1. Al on the Hf sublattice at the 180° domain boundary on (010) in polar orthorhombic Hf₀.₅Zr₀.₅O₂ (Pca2_1, No. 29), with the tetragonal pattern kept and the polar layers in register, cations ordered in planes that alternate along c, at -2% biaxial strain across the polar axis, charge -1, defect at (0, 0, 0) of the non-polar parent's cell, one defect per 53 Å² of wall: r²SCAN on r²SCAN+rVV10 geometries (remark: not checked against measurements; the periodic cell distorts the wall's potential step; uncorrected for its images' field, which can attract the wall) absolute domain-to-domain energy difference of the defect 0.017 eV